{"compound": "Bi on Ru's site in amorphous Ru50Zr50", "system": "mean over sites", "method": "PBEsol on r2SCAN geometries", "remark": "not checked against measurements; a learned potential made the glass; only 2 sites gave a value; sites were chosen for an easy hop of the host's atom", "energy barrier for hopping into an adjacent Ru vacancy [eV]": 0.83}
{"compound": "substitutional Sn on the Ru site in amorphous Ru₅₀Zr₅₀", "system": "avg. over sites", "method": "RPBE on r2SCAN geometries", "remark": "not checked against measurements; a learned potential made the glass; sites were chosen for an easy hop of the host's atom", "energy barrier for hopping into an adjacent Ru vacancy [eV]": 0.82}